Computed values

Crystal	Symmetry	Method	Theoretical smallest direct gap [eV]
BiFe2AlO6	R3	mBJ	1.889